crystal  system  theory  remark  minimum removal energy over the sites sampled, any ligands coming from the surface [eV]
4H-SiC(000-1) surface with every top-layer C capped by one H, after 6.1 H per nm² are exchanged for Br  removal of one surface atom as SiBr4(g), 0.98 nm² surface cell  RPBE//r2SCAN+rVV10  not checked against measurements; an upper bound; on the hexagonally stacked one of this polytype's two terraces  1.28
Si(111) with a full OH monolayer on the surface Si atoms, after 7.8 nm⁻² of the OH have been replaced by F  removal of one surface atom as SiF(g), 1.15 nm² surface cell  r2SCAN+rVV10  not checked against measurements; an upper bound  6.09